Computed values

| Crystal | Space group | Functional | Result |
|---|---|---|---|
| Rb₅I₄Br | Immm | r²SCAN+rVV10 | average Bader volume of Rb 30.6 Å^3; average Bader volume of I 63.6 Å^3; average Bader volume of Br 52.0 Å^3 |
| CrMnNi₂ | I4/mmm | r²SCAN | bulk elastic modulus 159 GPa |